Simulation summary

hydroxylated wurtzite ZnO(0001) surface with 5.6 OH per nm² in bridge sites, surface O atom (bonded to H and Zn, and to Ta of the adsorbate; donating an H bond to O; 0.4 Å above the adsorbate-free surface's top heavy atom) beside the adsorbed product of the step O-H* + Ta(NMe2)5 → O-Ta(NMe2)4* + HNMe2, 0.92 nm⁻² coverage
functional: r²SCAN ΔSCF on r²SCAN+rVV10 geometries
remark: its lab check passed, but had no case like this; the slab has an unscreened polarization field; the product may have lower forms
final-state (screening) part of the O 1s shift (relative to the substrate's own line): 0.78 eV